DFT results

| crystal | case | theory | remark | molecular E_ads, negative for exothermic adsorption [eV] |
|---|---|---|---|---|
| amorphous Ta2O5 with 4.7 OH per nm² | MoO2Cl2 adsorbed on a full inhibitor layer of bis(dimethylamino)dimethylsilane (bound by SiMe2(NMe2)2 + H* → SiC4H12N* + C2H7N; 3.1 per nm²), 1.27 nm² cell | optB88-vdW//r²SCAN+rVV10 | not checked against measurements; one patch of a glass that a learned potential made; the slab has a lower form | -0.92 |